DFT results

Crystal; Space group; System; Functional; Remark; Result
Ru3Pt2Ag; Cm; (010) surface, 5.4 Å film; GGA-PBEsol; -; D(E) averaged from about 0.2 eV below to about 0.2 eV above EF 1.158 states/eV per atom
CdZnSiO4; Cm; -; GGA-PBEsol; -; "a-axis lattice constant 10.41 Å; lattice parameter b 5.661 Å; c-axis length 6.194 Å"
ScPSe; P4/nmm; P-site As (AsP), dopant: As, 25%; GGA-PBEsol; doubtful: the k-mesh, or the interpolation on it, may be too coarse; "a-axis lattice constant 3.625 Å; c-axis length 8.115 Å; average nearest-neighbor distance at the 8-coordinate dopant site 2.689 Å"
BaIrPdIn2; P4/nmm; (100)-oriented surface, slab thickness = 4.7 Å; HSE; doubtful: it includes the strain energy of another functional's geometry; specific surface energy 0.6 J m⁻²